bare tungsten(110), reaction Mo(PhEt)2 → C16H19Mo* + H* (by C-H scission; Mo(PhEt)2 = bis(ethylbenzene)molybdenum) at a full inhibitor layer of pyridine (bound by pyridine → C5H4N* + ½ H2; 4.7 per nm²), less one molecule per cell,, in-plane cell area 1.48 nm², pressure of the gas 10 Pa / transition-state theory on rev-vdW-DF2//r2SCAN+rVV10 (remark: not checked against measurements; a spectator ligand has slipped on or left its metal; other bonds change too; the inhibitors move aside, over an unknown barrier; with estimated vibrations) / Arrhenius parameter E$_{a}$ for the rate constant from the adsorbed state at 250 °C 0.95 eV / log10 k$_{fwd}$ (k$_{fwd}$ in s⁻¹, adsorbed reactant) at 250 °C 2.5 / log10 of the rate constant of the reverse reaction in s⁻¹ at 250 °C 5.7
bare ruthenium(0001), reaction Hf(OiPr)4 → C12H27HfO4* + H* (by C-H scission; Hf(OiPr)4 = tetraisopropoxohafnium) at a full inhibitor layer of aniline (bound by aniline → C6H6N* + ½ H2; 1.9 per nm²), less one molecule per cell,, in-plane cell area 1.57 nm², pressure of the gas 10 Pa / transition-state theory on rev-vdW-DF2//r2SCAN+rVV10 (remark: not checked against measurements; with estimated vibrations) / Arrhenius parameter E$_{a}$ for the rate constant from the adsorbed state at 250 °C 0.83 eV / log10 k$_{fwd}$ (k$_{fwd}$ in s⁻¹, adsorbed reactant) at 250 °C 5.1 / log10 of the rate constant of the reverse reaction in s⁻¹ at 250 °C 6.8 / log10 of the reaction probability at 250 °C 0.0
amorphous HfO$_{2}$ film surface with an areal OH density of 6.7/nm², reaction O-H* + HfCp2Cl2 → O-Hf(C5H5)2Cl* + HCl (HfCp2Cl2 = dichlorobis(cyclopentadienyl)hafnium) at a full inhibitor layer of (dimethylamino)trimethylsilane (bound by SiMe3(NMe2) + H* → SiC3H9* + C2H7N; 2.5 per nm²), in-plane cell area 1.19 nm², pressure of the gas 10 Pa / transition-state theory on r2SCAN+rVV10 (remark: not checked against measurements; one patch of a glass that a learned potential made; with estimated vibrations) / Arrhenius parameter E$_{a}$ for the rate constant from the adsorbed state at 250 °C 1.89 eV / log10(ν / s⁻¹) of the reaction out of the adsorbed state at 250 °C 13.4 / log10 k$_{fwd}$ (k$_{fwd}$ in s⁻¹, adsorbed reactant) at 250 °C -4.8 / log10 of the reaction probability at 250 °C -19.9
amorphous Al2O3 with 7.2 OH per nm², reaction O-H* + Mo(MeCp)(CO)2(NO) → O-Mo(CO)2(NO)* + MeCpH (Mo(MeCp)(CO)2(NO) = dicarbonyl(methylcyclopentadienyl)(nitrosyl)molybdenum) at a full inhibitor layer of acetylacetone (enol) (bound by Hacac + OH* → C5H7O2* + H2O; 3.6 per nm²), less one molecule per cell,, 1.11 nm² cell, gas at 10 Pa / transition-state theory on HSE06-D3(BJ)//r2SCAN+rVV10 (remark: not checked against measurements; one patch of a glass that a learned potential made; the slab has a lower form; with estimated vibrations) / Arrhenius parameter E$_{a}$ for the rate constant from the adsorbed state at 250 °C 1.97 eV / log10 k$_{fwd}$ (k$_{fwd}$ in s⁻¹, adsorbed reactant) at 250 °C -7.2 / log10 of the rate constant of the reverse reaction in s⁻¹ at 250 °C 7.9 / log10 of the reaction probability at 250 °C -19.7
AlN(0001) with 75% of the surface Al atoms bearing NH$_{2}$ and 25% bearing NH$_{3}$, reaction Mo(cht)(CO)3 → Mo(cht)(CO)2* + CO (Mo(cht)(CO)3 = tricarbonyl(cycloheptatriene)molybdenum), in-plane cell area 1.00 nm², pressure of the gas 10 Pa / transition-state theory on optB88-vdW//r2SCAN+rVV10 (remark: r2SCAN+rVV10 missed its lab check on sticking probabilities; the polar slab has an unscreened field) / Arrhenius parameter E$_{a}$ for the rate constant from the adsorbed state at 250 °C 1.68 eV / log10 k$_{fwd}$ (k$_{fwd}$ in s⁻¹, adsorbed reactant) at 250 °C -3.4 / log10 of the rate constant of the reverse reaction in s⁻¹ at 250 °C 7.2 / log10 of the reaction probability at 250 °C -14.2
amorphous SiO$_{2}$ slab bearing 4.1 surface Si-CH$_{3}$ groups per nm², reaction MoCl5 → MoCl4(CH3)* + Cl* (in which the surface's Si-C bond parts, with what it took from the surface in brackets), in-plane cell area 1.45 nm², pressure of the gas 10 Pa / transition-state theory on rev-vdW-DF2//r2SCAN+rVV10 (remark: this method missed its lab check on sticking probabilities; may include the release of crowding strain; one patch of a glass that a learned potential made; the slab may have a lower form) / Arrhenius parameter E$_{a}$ for the rate constant from the adsorbed state at 250 °C 2.11 eV / log10 k$_{fwd}$ (k$_{fwd}$ in s⁻¹, adsorbed reactant) at 250 °C -8.9 / log10 of the rate constant of the reverse reaction in s⁻¹ at 250 °C -7.8 / log10 of the reaction probability at 250 °C -22.2
pristine (100) surface of TiN, reaction [C4H10O3P]* + Ru(tmm)(CO)3 → [C4H10O3P]Ru(tmm)(CO)2* + CO (Ru(tmm)(CO)3 = tricarbonyl(trimethylenemethane)ruthenium) at a full inhibitor layer of butylphosphonic acid (bound by BuPO3H2 → PC4H10O3* + ½ H2; 5.6 per nm²), in-plane cell area 1.78 nm², pressure of the gas 10 Pa / transition-state theory on r2SCAN+rVV10 (remark: not checked against measurements; from a constrained structure, not a true saddle; its electronic state is in doubt; with estimated vibrations) / Arrhenius parameter E$_{a}$ for the rate constant from the adsorbed state at 250 °C 9.15 eV / log10(ν / s⁻¹) of the reaction out of the adsorbed state at 250 °C 11.3 / log10 k$_{fwd}$ (k$_{fwd}$ in s⁻¹, adsorbed reactant) at 250 °C -76.9
bare copper(111), reaction [C2H3O2]* + AlMe2(OiPr) → Me* + [C2H3O2]AlMe(OiPr)* (AlMe2(OiPr) = isopropoxodimethylaluminium) at a full inhibitor layer of acetic acid (bound by AcOH → C2H3O2* + ½ H2; 6.7 per nm²), less one molecule per cell,, in-plane cell area 1.48 nm², pressure of the gas 10 Pa / transition-state theory on r2SCAN+rVV10 (remark: not checked against measurements; with estimated vibrations) / Arrhenius parameter E$_{a}$ for the rate constant from the adsorbed state at 250 °C 0.69 eV / log10(ν / s⁻¹) of the reaction out of the adsorbed state at 250 °C 13.1 / log10 k$_{fwd}$ (k$_{fwd}$ in s⁻¹, adsorbed reactant) at 250 °C 6.4 / log10 of the rate constant of the reverse reaction in s⁻¹ at 250 °C -1.6 / log10 of the gross forward rate per site in s⁻¹ at 250 °C, not corrected for the reverse reaction 4.3
hydroxylated m-ZrO$_{2}$($\bar{1}$11) surface (4.5 bridging OH/nm²), reaction [C4H10O3P]H* + Ru(EtCp)2 → [C4H10O3P]Ru(EtCp)* + EtCpH (Ru(EtCp)2 = bis(ethylcyclopentadienyl)ruthenium) at a full inhibitor layer of butylphosphonic acid (bound by BuPO3H2 + OH* → PC4H10O3* + H2O; 4.5 per nm²), in-plane cell area 1.33 nm², pressure of the gas 10 Pa / transition-state theory on ωB97M-V//r2SCAN+rVV10 (remark: not checked against measurements; the reference layer relaxed to a lower form; with estimated vibrations) / Arrhenius parameter E$_{a}$ for the rate constant from the adsorbed state at 250 °C 3.18 eV / log10 k$_{fwd}$ (k$_{fwd}$ in s⁻¹, adsorbed reactant) at 250 °C -18.2 / log10 of the rate constant of the reverse reaction in s⁻¹ at 250 °C 3.6 / Arrhenius activation energy for product desorption into the gas phase at 250 °C 0.94 eV / base-10 logarithm of the product desorption rate constant in s⁻¹ at 250 °C 7.3 / log10 of the reaction probability at 250 °C -28.1
amorphous Si$_{3}$N$_{4}$ surface with 4.3 NH$_{2}$ nm⁻² and 4.3 NH nm⁻², reaction N-H* + ZrCl4 → N-ZrCl3* + HCl, in-plane cell area 1.16 nm², pressure of the gas 10 Pa / transition-state theory on optB88-vdW//r2SCAN+rVV10 (remark: r2SCAN+rVV10 missed its lab check on sticking probabilities; an unconfirmed saddle; its edge-sharing tetrahedra may be unusually reactive; one patch of a glass that a learned potential made; the slab has a lower form; with estimated vibrations) / Arrhenius parameter E$_{a}$ for the rate constant from the adsorbed state at 250 °C 1.05 eV / log10 k$_{fwd}$ (k$_{fwd}$ in s⁻¹, adsorbed reactant) at 250 °C 2.5 / log10 of the rate constant of the reverse reaction in s⁻¹ at 250 °C 10.6 / log10 of the reaction probability at 250 °C 0.0
bare molybdenum(110), reaction Mo(cht)(CO)3 → Mo(cht)(CO)2* + CO* (Mo(cht)(CO)3 = tricarbonyl(cycloheptatriene)molybdenum) at a full inhibitor layer of butylphosphonic acid (bound by BuPO3H2 → PC4H10O3* + ½ H2; 5.9 per nm²), in-plane cell area 1.54 nm², pressure of the gas 10 Pa / transition-state theory on optB88-vdW//r2SCAN+rVV10 (remark: not checked against measurements; a structure isn't fully relaxed; a surface atom is drawn up, over an unknown barrier; from a constrained structure, not a true saddle; with estimated vibrations) / Arrhenius parameter E$_{a}$ for the rate constant from the adsorbed state at 250 °C 5.64 eV / log10 k$_{fwd}$ (k$_{fwd}$ in s⁻¹, adsorbed reactant) at 250 °C -44.7 / log10 of the reaction probability at 250 °C -57.6